Task: estimate the DFT (r2SCAN) result for the Tb-Cu-Al compound TbCu4Al8 (space group I4/mmm).
Answer: elastic stiffness constant C11 210 GPa, elastic stiffness constant C12 71.8 GPa, elastic stiffness constant C13 62.4 GPa, elastic stiffness constant C33 216 GPa, elastic stiffness constant C44 69.4 GPa and elastic stiffness constant C66 83.1 GPa

Task: estimate the DFT (r2SCAN) result for VO2F (space group P1).
Answer: V 3d electron count per atom (filled states) 2.8, band center ε_3d − E_VBM of occupied V states -3.65 eV, O 2p electron count per atom (filled states) 4.6, band center ε_2p − E_VBM of occupied O states -2.52 eV, F 2p electron count per atom (filled states) 5.6 and band center ε_2p − E_VBM of occupied F states -3.54 eV

Q: What does DFT (r2SCAN) give for the Ba-Ru-Al compound BaRu2Al9 (space group P6/mmm)?
A: The nearest-neighbour bond length d(Ru–Al) is 2.36 Å and the nearest-neighbour bond length d(Ba–Al) is 3.64 Å.

Task: estimate the DFT (r2SCAN) result for C6H10CdN4O8S2 (space group P21/c).
Answer: r2SCAN band gap before spin-orbit correction 4.98 eV

Q: What does DFT (r2SCAN) give for Ti4C2SeS (space group P-6m2)?
A: The Im ε_inter at ħω = 3 eV is 9.3 and the Im ε_inter at ħω = 5 eV is 13.

Task: estimate the DFT (r2SCAN) result for the europium lutetium oxide EuLu2O4 (space group Pnma).
Answer: effective hole mass parallel to b 7.3 m_e

Task: estimate the DFT (r2SCAN) result for Sc2HfZr (space group Pmm2).
Answer: abs(CQ) for Zr 14.7 MHz and highest-frequency Zr NQR line 4.10 MHz

Q: What does DFT (r2SCAN) give for AgAl3(BO3)4 (space group R32)?
A: The bulk-to-shear modulus ratio is 1.85, the longitudinal wave velocity is 8.84 km/s, the transverse acoustic velocity is 4.95 km/s, the average sound velocity is 5.51 km/s, the T_Debye is 791 K and the lower limit of lattice thermal conductivity is 2.4 W/(m K).

Q: What does r2SCAN+U give for the barium manganese scandium oxide Ba2MnScO6 (space group Fm-3m)?
A: The PDOS(EF) of barium 5d orbitals per eV per atom of Ba is 0.039, the PDOS(EF) of manganese 3d orbitals per eV per atom of Mn is 0.017, the PDOS(EF) of scandium 3d orbitals per eV per atom of Sc is 0.022 and the PDOS(EF) of oxygen 2p orbitals per eV per atom of O is 0.62.

Q: What does DFT (r2SCAN) give for ScZnSi (space group P63/mmc)?
A: The atomic volume is 16.9 Å³ per atom.

Task: estimate the r2SCAN+rVV10 result for the cesium cadmium zinc antimonide Cs2CdZnSb2 (space group Ibam).
Answer: opaque-surface solar absorptance α_sol 66 %, daylight transmission at 10 nm thickness 38 %, width of the energy range where the principal components of Re ε differ in sign 0.20 eV and average interband ε₂ between 800 and 2500 nm 1.1

Q: What does DFT (r2SCAN) give for the Fe-Rh-Pt compound Fe2RhPt6 (space group C2/m)?
A: The shear modulus μ is 88.3 GPa, the elastic modulus is 236 GPa, the Poisson's ratio is 0.34, the density is 17.5 g/cm³, the bulk modulus B is 242 GPa and the A^U is 0.73.

Q: What does DFT (r2SCAN) give for the W-Pd compound WPd4 (space group I4/m)?
A: The formation energy is -0.07 eV/atom.

Task: estimate the DFT (r2SCAN) result for the Cu-Al compound CuAl (space group P2_1/m).
Answer: reflectance at a wavelength of 450 nm 69 %, reflectance at a wavelength of 550 nm 64 %, reflectance at a wavelength of 633 nm 62 % and reflectance at a wavelength of 650 nm 62 %

Q: What does DFT (r2SCAN) give for the Au-Zn-Ga compound AuZnGa2 (space group P2_1/m)?
A: The Ga 4p electron count per atom (filled states) is 2.4 and the normalized first moment of the occupied Ga 4p projected density of states about EF is -4.05 eV.

Task: estimate the DFT (r2SCAN) result for the Pd-Pt-Ag compound Pd2PtAg2 (space group R-3m).
Answer: lightness in the CIE L*a*b* color space 85, a* coordinate in CIELAB color space 1, colour coordinate b* 4 and metric chroma C*ab 4